Computed values

4H-SiC (P63mc), Cr on Si's site, 4H polytype, hexagonal (h) Si site, neutral, 2 unpaired electrons, averaged over directions; HSE06 (partly with r2SCAN force constants) + T-matrix and Boltzmann transport (remark: the same calculation in r2SCAN missed its lab check; leaves out scattering by the defect's spin or reorientation; from a small supercell, whose images affect the defect strongly); κL at room temperature with 1 × 10¹⁷ defects/cm³ 471 W/m-K; lattice component of the thermal conductivity at room temperature with 1 × 10¹⁸ defects per cm³ 463 W/m-K; lattice thermal conductivity at room temperature for a defect concentration of 1 × 10¹⁹ cm⁻³ 412 W/m-K; phononic thermal conductivity at room temperature with 1 × 10²⁰ defects per cubic centimeter 264 W/m-K; phonon heat conductivity for 1 × 10²¹ defects per cubic centimeter at room temperature 124 W/m-K